Formula & System & Functional & H-Ga bond length of the newly formed bond in the product [Å] & Si-As bond length of the newly formed bond in the product [Å] \\
\hline
otherwise bare GaAs(110) & reaction SiH3* → SiH2* + H* (decomposition of an adsorbed fragment; the group's H moves to a surface Ga atom that is two bonds from its site, and its Si atom bonds to a surface As atom that is three or more bonds from its site) at two bonded surface atoms (Ga-SiH3 and As-H), 1.35 nm² supercell & r2SCAN+rVV10 & 1.55 & 2.47 \\